Simulation summary

Calculations on C₂₆H₂₂Ag₂F₁₄O₄S₂ in P1̄ with r²SCAN+rVV10 yield an E_exfol of 10.1 meV/Å^2, a per-atom exfoliation energy of 8 meV/atom, a monolayer ionization potential of 5.25 eV and an electron affinity of an isolated layer of 1.88 eV.

With r²SCAN+rVV10, we obtain for GaIrS₃ in P2₁/m an E_exfol of 18.7 meV/Å^2, a per-atom exfoliation energy of 41 meV/atom and a monolayer ionization potential of 5.75 eV.

With r²SCAN+rVV10, we obtain for AgPuCl₄ in C2/m an E_exfol of 11.7 meV/Å^2, a per-atom exfoliation energy of 54 meV/atom and an exfoliation energy relative to a lower-energy bulk stacking of 12.7 meV/Å^2.

Calculations on MgTe in R-3m with r²SCAN+rVV10 yield an E_exfol of 11.8 meV/Å^2, a per-atom exfoliation energy of 55 meV/atom and an exfoliation energy relative to a lower-energy bulk stacking of 12.7 meV/Å^2.